{"formula": "clean MgO(100) surface", "case": "Si atom (bonded to 4 O, and to O of the surface) of intact adsorbed Si(OEt)4, coverage 0.71 × 10¹⁴ cm⁻²", "xc": "r2SCAN+rVV10", "bond length Si-O [Å]": 1.74, "bond length Si-O (to the surface) [Å]": 1.67, "height above the adsorbate-free surface's top heavy atom [Å]": 1.9}